First-principles data

According to PET-OMAD-S (machine-learned potential), Mg4SnSi3N8 (R3m) has a formation energy per atom of -0.78 eV atom⁻¹.
According to PET-OMat-S (machine-learned potential), Na6ZnSe3S (P63mc) has an elastic-constant Debye temperature TD of 226.8 K.
At the SevenNet-0 (machine-learned potential) level, AsP2N5 (Cm) shows a bulk modulus B of 101 GPa.
At the DFT-LDA level, InAlO3 (R32) shows a cell volume per atom of 10.3 A^3/atom.
According to DFT (PBEsol), TaWMo3 (Cm) has a lowest zone-center optical phonon frequency (negative if imaginary) of 140.4 cm-1.
According to HSE06@PBE, the (100) surface of GeSiO4 (P-421m) (8.6 Å film) has a conduction band minimum below the vacuum level of 5.06 eV.
At the revPBE level, TiWMoReS8 (Pmm2) shows a N(E) within ~0.4 eV of EF of 0.181 states/eV per atom.
At the r2SCAN+rVV10 level, Nb3Te4(0001) surface (P6_3/m) (film 5.4 angstroms in thickness) shows an E_vac − EF of 4.55 eV.
According to LDA+U, Li2MnO2F(010) surface (Cc) (film 13.1 angstroms in thickness) has a conduction band minimum below the vacuum level of 4.19 eV.
At the DFT-LDA level, CsRbAgBiBr6 (P4mm) shows a cell volume per atom of 34.0 A^3/atom.
According to r2SCAN meta-GGA, PdSeS(100) surface (Pca2_1) (film 11.5 angstroms in thickness) (remark: doubtful: it includes the strain energy of another functional's geometry) has an E_surf of 0.64 J/m2.
According to DFT (PBEsol), InGaMgO4 (R3m) has a calculated largest energy gap near the Fermi level of 2.101 eV and a calculated gap between the highest occupied and lowest unoccupied levels of 2.101 eV.
According to DFT (PBEsol), Si3C2Ge(100) surface (Imm2) (film 4.7 angstroms in thickness) has an E_vac − EF of 5.20 eV.
According to HSE06@PBE, NaLuO2 (I4_1/amd) has a calculated bandgap energy of 5.99 eV.
According to DFT (PBE), fluorite-type PtIn2(111) surface (film 11.0 angstroms in thickness) (remark: doubtful) has a N(E) within ~0.2 eV of EF of 0.458 states/eV per atom.
Measurements on CdSe (F-43m) find a band gap of 1.7 eV (zincblende, 300 K). At the HSE06@PBE level, zinc-blende CdSe (F-43m) shows a calculated bandgap energy of 1.37 eV.
At the PET-MAD-S 1.6 (machine-learned potential) level, HfZr3CN3 (Amm2) shows a formation energy per atom of -1.79 eV atom⁻¹.
According to r2SCAN+D3(BJ), the (11-20) surface of KO3Cl phase II (R3m) (11.4 Å film) has a conduction band minimum below the vacuum level of 1.00 eV.
At the DFT (PBEsol) level, Hf substituting for Ti in TiNbSi4 (F222) (1 in 6) shows a ΔE_sub of 0.25 eV.
At the HSE06 hybrid DFT level, a neutral P vacancy (next to 1 Al, 1 Ga and 2 In) in In2AlGaP3As (Amm2) (32-atom cell) shows a calculated largest energy gap near the Fermi level of 0.887 eV and a calculated gap between the highest occupied and lowest unoccupied levels of 0.000 eV.
At the PBE+D3(BJ) level, a 2D slab of aluminum oxychloride (Pmmn) (1 monolayer) shows a conduction band minimum below the vacuum level of 2.02 eV.
At the DFT (PBEsol) level, wurtzite aluminum arsenide(11-20) surface (P6_3mc) (film 10.0 angstroms in thickness) shows an E_surf of 0.73 J/m2.
At the rev-vdW-DF2 level, In substituting for Ge (next to 3 Se) in a sheet of Ge3SSeTe (1 in 12) shows an a-axis length of 3.855 Å, a thickness excluding van der Waals radii of 9.435 Å, an average bond length at the dopant site (3 nearest neighbors) of 2.968 Å and a relative change in area per atom of 0.220 %.
At the PBE+D3 level, In2AlAs2Sb (Imm2) shows a calculated minimum vertical band gap of 0.145 eV.
Measurements on KTa0.5Nb0.5O3 (alloy) find a band gap of 3.6 eV. According to mBJ, K2TaNbO6 (R3m) has a calculated bandgap energy of 3.10 eV.
According to DFT (PBEsol), AgCdAsS3 (Cc) has a formation energy per atom of -0.28 eV atom⁻¹.
At the DFT (PBE) level, CoPtNi2Si4 (P21/m) shows a cell volume per atom of 12.9 A^3/atom.
According to DFT (PBEsol), the Pt_Co defect in nickel cobalt sulfide (I4_1/amd) (substituted fraction x = 1/8) has a N(E) within ~0.4 eV of EF of 0.510 states/eV per atom.
According to PET-OMat-S (machine-learned potential), the S_Sb defect in KCdSb (P4/nmm) (substituted fraction x = 1/8) has a ΔE_sub of -0.57 eV.
At the DFT (PBE) level, the Se_Te defect (site 2 of 5) in Li2SiMoTe6 (Cm) (substituted fraction x = 1/18) shows a calculated largest energy gap near the Fermi level of 0.225 eV and a calculated gap between the highest occupied and lowest unoccupied levels of 0.225 eV.
At the DFT (PBE) level, a (100) surface slab of MgZnF4 (~13 Å thick ({110} of the parent tetragonal lattice), outermost F replaced by Br) shows an ionization energy of 5.38 eV.
At the optB88-vdW level, a 2D slab of tantalum diselenide (P6_3/mmc) (1 monolayer) shows a cleavage energy Ecl of 0.41 J/m2.